Compound & Space group & Case & Theory & Remark & Result \\
\hline
monoclinic ZrO$_2$ & - & nearest-neighbor C$_{\mathrm{O}}$–Sr$_{\mathrm{Zr}}$ pair, defect charge -1, S = 1/2, O position (3 × Zr, d$_{avg}$ = 2.09 Å), ~C1 point symmetry & PBEsol on HSE06 geometries & - & net spin magnetization summed over all C sites 0.63 electrons; net spin magnetization summed over all O sites 0.25 electrons; net spin magnetization summed over all Sr sites 0.00 electrons; net spin magnetization summed over all Zr sites 0.12 electrons \\
3C-SiC & F-43m & Rh on Si's site, 3C polytype, charge -1, spin 1, about Cs symmetry & HSE & the ground state is unsure & net spin magnetization summed over all C sites 0.76 electrons; net spin magnetization summed over all Rh sites 0.64 electrons; net spin magnetization summed over all Si sites 0.60 electrons \\
C & Fd-3m & Rh on C's site, charge 0, spin 1/2, about C3v symmetry & r²SCAN on HSE06 geometries & - & net spin magnetization summed over all C sites 0.73 electrons; net spin magnetization summed over all Rh sites 0.27 electrons \\
baddeleyite-type HfO$_2$ & - & nearest-neighbor C$_{\mathrm{O}}$–La$_{\mathrm{Hf}}$ pair, defect charge +2, S = 1/2, O position (3 × Hf, d$_{avg}$ = 2.08 Å), ~C1 point symmetry & PBEsol on HSE06 geometries & - & net spin magnetization summed over all C sites 0.55 electrons; net spin magnetization summed over all Hf sites 0.12 electrons; net spin magnetization summed over all La sites 0.02 electrons; net spin magnetization summed over all O sites 0.32 electrons \\